Simulation summary

Crystal & Theory & Remark & ΔE_hop, easy direction [eV] & Barrier for replacement of a surface-layer atom by the adatom (exchange process) [eV] \\
\hline
isolated Ni adatom on Cu(100) & RPBE & the same calculation in r2SCAN+rVV10 missed its lab check on barriers & 0.749 & 0.670 \\